First-principles data

| Crystal | Space group | Functional | K_0 [GPa] | expt. |
|---|---|---|---|---|
| rhombohedral Li₂HfWO₆ | R3, rhombohedral | SevenNet-0 (machine-learned potential) | 120 | - |
| face-centered cubic Sc | - | PBE+SOC | 53 | Sc (P63/mmc): bulk modulus = 56.9 GPa |
| monoclinic Mg₂ZnS₂Se | Cm, monoclinic | PET-MAD-S 1.6 (machine-learned potential) | 59 | - |
| PbGeSi2O8 | C2 | SevenNet-0 (machine-learned potential) | 14 | - |
| TaRuCoAl | P4mm | DFT-PBEsol | 225 | - |
| Nb | - | DFT-PBE | 168 | bulk modulus = 170 GPa (bcc) |
| Al3P2Sb | P3m1 | DFT (LDA) | 74 | - |
| trigonal MgCdZnTe₃ | P3m1, trigonal | DFT-PBEsol | 42 | - |
| KPtIn | F-43m | SevenNet-0 (machine-learned potential) | 40 | - |
| cubic LiAlCo₄Se₈ | F4̄3m, cubic | DFT-PBEsol | 84 | - |
| orthorhombic Lu₂Ru₃Si₅ | Ibam, orthorhombic | PET-OMat-S (machine-learned potential) | 161 | - |
| rhombohedral ordered MgSn₀.₅Si₀.₅O₃ | R3, rhombohedral | rigid-ion Morse (force field) | 163 | - |